formula & space group & system & theory & formation energy [eV per atom] \\
\hline
triclinic Li$_{2}$NiFe$_{2}$O$_{5}$ & P$\bar{1}$, no. 2 & - & r2SCAN+U & -1.8 \\
orthorhombic LaCoGeO$_{5}$ & Pbam, no. 55 & without spin polarization & r2SCAN+U+rVV10 & -2.3 \\
orthorhombic Ba$_{2}$Sr$_{3}$(BO$_{3}$)$_{3}$Cl & C222$_{1}$, no. 20 & - & DFT-r2SCAN & -3.1 \\
orthorhombic Mn$_{2}$N$_{3}$ & Cmc2$_{1}$, no. 36 & - & DFT-r2SCAN & 0.0 \\
cubic MnAuGe & F$\bar{4}$3m, no. 216 & - & DFT-r2SCAN & -0.1 \\
TaGaC & P3m1 & - & DFT-r2SCAN & -0.2 \\
Li2MnRh2O5 & P3m1 & - & r2SCAN+U & -1.6 \\
monoclinic Ni$_{3}$GaP$_{3}$ & Cm, no. 8 & - & r2SCAN+rVV10 & -0.4 \\